With transition-state theory on optB88-vdW//r2SCAN+rVV10, we obtain for the reaction OH* + aniline → NHPh* + H2O on amorphous InGaZnO4 with 6.9 OH/nm² (A = 1.16 nm², P = 10 Pa) (remark: r2SCAN+rVV10 missed its lab check on sticking probabilities; one patch of a glass that a learned potential made; other bonds change too; the slab has a lower form) a log₁₀ of the net reaction rate per surface site (s⁻¹) at 150 °C, side reactions ignored of -0.2, a log₁₀ of the net reaction rate per surface site (s⁻¹) at 250 °C, side reactions ignored of 0.3, a log₁₀ of the net reaction rate per surface site (s⁻¹) at 350 °C, side reactions ignored of 0.7 and a log₁₀ of the net reaction rate per surface site (s⁻¹) at 450 °C, side reactions ignored of 1.0. Calculations on the reaction [C5H8O2]H* + RuO4 → [C5H8O2]ORuO2(OH)* at a full inhibitor layer of pivalic acid (bound by tBuCOOH + OH* → C5H9O2* + H2O; 2.8 per nm²) on amorphous SiO2 with 4.1 OH per nm² (1.45 nm² cell, gas at 10 Pa) with transition-state theory on optB88-vdW//r2SCAN+rVV10 (remark: not checked against measurements; one patch of a glass that a learned potential made; the slab has a lower form; with estimated vibrations) yield a log₁₀ of the net reaction rate per surface site (s⁻¹) at 150 °C, side reactions ignored of -9.0, a log₁₀ of the net reaction rate per surface site (s⁻¹) at 250 °C, side reactions ignored of -7.2 and a log₁₀ of the net reaction rate per surface site (s⁻¹) at 350 °C, side reactions ignored of -5.9. Calculations on the reaction [C4H9O3P]H* + HfCl4 → [C4H9O3P]HfCl3* + HCl at a full inhibitor layer of butylphosphonic acid (bound by BuPO3H2 + OH* → PC4H10O3* + H2O; 3.3 per nm²), less one molecule per cell, on amorphous HfO2 with 6.7 OH/nm² (A = 1.19 nm², P = 10 Pa) with transition-state theory on HSE06-D3(BJ)//r2SCAN+rVV10 (remark: not checked against measurements; one patch of a glass that a learned potential made; the reference layer relaxed to a lower form; with estimated vibrations) yield a log₁₀ of the net reaction rate per surface site (s⁻¹) at 150 °C, side reactions ignored of 1.6, a log₁₀ of the net reaction rate per surface site (s⁻¹) at 250 °C, side reactions ignored of 3.6 and a log₁₀ of the net reaction rate per surface site (s⁻¹) at 350 °C, side reactions ignored of 4.0. With transition-state theory on rev-vdW-DF2//r2SCAN+rVV10, we obtain for the reaction MoCl5 → MoCl4* + Cl* at a full inhibitor layer of thiophene (bound by thiophene → C4H4S*; 2.7 per nm²), less one molecule per cell, on bare W(110) slab (A = 1.48 nm², P = 10 Pa) (remark: not checked against measurements; with estimated vibrations) a log₁₀ of the net reaction rate per surface site (s⁻¹) at 250 °C, side reactions ignored of 4.1, a log₁₀ of the net reaction rate per surface site (s⁻¹) at 400 °C, side reactions ignored of 4.1 and a log₁₀ of the net reaction rate per surface site (s⁻¹) at 550 °C, side reactions ignored of 4.0. With transition-state theory on r2SCAN+rVV10, we obtain for the reaction [C4H11O3Si]* + Ru(tmm)(CO)3 → [C4H11O3Si]Ru(tmm)(CO)2* + CO (Ru(tmm)(CO)3 = tricarbonyl(trimethylenemethane)ruthenium) at a full inhibitor layer of butyltrihydroxysilane (bound by Si(nBu)(OH)3 → SiC4H11O3* + ½ H2; 5.6 per nm²), less one molecule per cell, on bare TiN(100) surface (A = 1.78 nm², P = 10 Pa) (remark: not checked against measurements; from a constrained structure, not a true saddle; the final products' energy is unknown; with estimated vibrations) a log₁₀ of the net reaction rate per surface site (s⁻¹) at 150 °C, side reactions ignored of -42.3, a log₁₀ of the net reaction rate per surface site (s⁻¹) at 250 °C, side reactions ignored of -34.7 and a log₁₀ of the net reaction rate per surface site (s⁻¹) at 350 °C, side reactions ignored of -29.5. Calculations on the reaction [C5H3N]H* + RuO4 → [C5H3N]ORuO2(OH)* at a full inhibitor layer of pyridine (bound by pyridine → C5H4N* + ½ H2; 4.7 per nm²) on bare Cu(111) slab (A = 1.48 nm², P = 10 Pa) with transition-state theory on r2SCAN+rVV10 (remark: not checked against measurements; with estimated vibrations) yield a log₁₀ of the net reaction rate per surface site (s⁻¹) at 150 °C, side reactions ignored of -8.9, a log₁₀ of the net reaction rate per surface site (s⁻¹) at 250 °C, side reactions ignored of -4.7 and a log₁₀ of the net reaction rate per surface site (s⁻¹) at 350 °C, side reactions ignored of -2.2. Calculations on the reaction HfCp(NMe2)3 → Hf(C5H5)(NMe2)2* + NMe2* (HfCp(NMe2)3 = (cyclopentadienyl)tris(dimethylamido)hafnium) at a full inhibitor layer of 1,2,4-triazole (bound by triazole → C2H3N3*; 3.8 per nm²), less one molecule per cell, on bare Ru(0001) slab (A = 1.57 nm², P = 10 Pa) with transition-state theory on r2SCAN+rVV10 (remark: not checked against measurements; an unconfirmed saddle; the product can fall back, so it assumes a further step that takes 1 s; with estimated vibrations) yield a log₁₀ of the net reaction rate per surface site (s⁻¹) at 150 °C, side reactions ignored of -4.5, a log₁₀ of the net reaction rate per surface site (s⁻¹) at 250 °C, side reactions ignored of -7.4 and a log₁₀ of the net reaction rate per surface site (s⁻¹) at 350 °C, side reactions ignored of -9.5. With transition-state theory on HSE06-D3(BJ)//r2SCAN+rVV10, we obtain for the reaction N-H* + Ru(EtCp)2 → N-Ru(EtCp)* + EtCpH (Ru(EtCp)2 = bis(ethylcyclopentadienyl)ruthenium) at a full inhibitor layer of 2,2,6,6-tetramethyl-3,5-heptanedione (enol) (bound by Hthd + NH2* → C11H19O2* + NH3; 1.7 per nm²), less one molecule per cell, on amorphous Si3N4 with 4.3 NH2 and 4.3 NH per 100 Å² of surface (A = 1.16 nm², P = 10 Pa) (remark: not checked against measurements; crowded by its periodic images; its edge-sharing tetrahedra may be unusually reactive; one patch of a glass that a learned potential made; the product can fall back, so it assumes a further step that takes 1 s; the reference layer relaxed to a lower form; the slab has a lower form; with estimated vibrations) a log₁₀ of the net reaction rate per surface site (s⁻¹) at 150 °C, side reactions ignored of -26.1, a log₁₀ of the net reaction rate per surface site (s⁻¹) at 250 °C, side reactions ignored of -20.5 and a log₁₀ of the net reaction rate per surface site (s⁻¹) at 350 °C, side reactions ignored of -16.6. With transition-state theory on optB88-vdW//r2SCAN+rVV10, we obtain for the reaction O-H* + AlMe2(OiPr) → O-AlMe2* + iPrOH (AlMe2(OiPr) = isopropoxodimethylaluminium) at a full inhibitor layer of aniline (bound by aniline + OH* → C6H6N* + H2O; 4.5 per nm²), less one molecule per cell, on amorphous Al2O3 with 7.2 OH per nm² (1.11 nm² cell, gas at 10 Pa) (remark: not checked against measurements; an unconfirmed saddle; one patch of a glass that a learned potential made; the slab has a lower form; with estimated vibrations) a log₁₀ of the net reaction rate per surface site (s⁻¹) at 150 °C, side reactions ignored of -3.4, a log₁₀ of the net reaction rate per surface site (s⁻¹) at 250 °C, side reactions ignored of -3.9 and a log₁₀ of the net reaction rate per surface site (s⁻¹) at 350 °C, side reactions ignored of -4.2. With transition-state theory on rev-vdW-DF2//r2SCAN+rVV10, we obtain for the reaction GeH4 → GeH3* + H* (opening one of the surface's Si-Si bonds) on Si(100) (2×1) reconstructed surface with every dimer atom capped by one H (A = 1.18 nm², P = 10 Pa) (remark: this method missed its lab check on sticking probabilities) a log₁₀ of the net reaction rate per surface site (s⁻¹) at 150 °C, side reactions ignored of -21.3, a log₁₀ of the net reaction rate per surface site (s⁻¹) at 250 °C, side reactions ignored of -16.8, a log₁₀ of the net reaction rate per surface site (s⁻¹) at 350 °C, side reactions ignored of -13.7 and a log₁₀ of the net reaction rate per surface site (s⁻¹) at 450 °C, side reactions ignored of -11.4. Calculations on the reaction [C2H5O]* + Ru(tmm)(CO)3 → [C2H5O]Ru(tmm)(CO)2* + CO (Ru(tmm)(CO)3 = tricarbonyl(trimethylenemethane)ruthenium) at a full inhibitor layer of ethanol (bound by EtOH → C2H5O* + ½ H2; 5.9 per nm²) on bare Mo(110) slab (A = 1.54 nm², P = 10 Pa) with transition-state theory on optB88-vdW//r2SCAN+rVV10 (remark: not checked against measurements; from a constrained structure, not a true saddle; the final products' energy is unknown; with estimated vibrations) yield a log₁₀ of the net reaction rate per surface site (s⁻¹) at 150 °C, side reactions ignored of -35.5, a log₁₀ of the net reaction rate per surface site (s⁻¹) at 250 °C, side reactions ignored of -29.3 and a log₁₀ of the net reaction rate per surface site (s⁻¹) at 350 °C, side reactions ignored of -25.1. With transition-state theory on HSE06-D3(BJ)//r2SCAN+rVV10, we obtain for the reaction O-H* + HfI4 → O-HfI3* + HI on Cu native-oxide surrogate, Cu2O(100) with 5.6 bridging OH per square nanometer (A = 1.43 nm², P = 10 Pa) (remark: r2SCAN+rVV10 missed its lab check on sticking probabilities; includes a rearrangement of the surface; with estimated vibrations) a log₁₀ of the net reaction rate per surface site (s⁻¹) at 150 °C, side reactions ignored of -2.8, a log₁₀ of the net reaction rate per surface site (s⁻¹) at 250 °C, side reactions ignored of 0.1, a log₁₀ of the net reaction rate per surface site (s⁻¹) at 350 °C, side reactions ignored of 2.1 and a log₁₀ of the net reaction rate per surface site (s⁻¹) at 450 °C, side reactions ignored of 3.3. Calculations on the reaction OH* + Hacac → acac* + H2O (Hacac = acetylacetone (enol)) on hydroxylated monoclinic ZrO2(-111), with 4.5 bridging OH per nm² (1.33 nm² cell, gas at 10 Pa) with transition-state theory on ωB97M-V//r2SCAN+rVV10 (remark: r2SCAN+rVV10 missed its lab check on sticking probabilities; an upper limit; no saddle was found; with estimated vibrations) yield a log₁₀ of the net reaction rate per surface site (s⁻¹) at 150 °C, side reactions ignored of 4.4, a log₁₀ of the net reaction rate per surface site (s⁻¹) at 250 °C, side reactions ignored of 4.4, a log₁₀ of the net reaction rate per surface site (s⁻¹) at 350 °C, side reactions ignored of 4.3 and a log₁₀ of the net reaction rate per surface site (s⁻¹) at 450 °C, side reactions ignored of 4.3.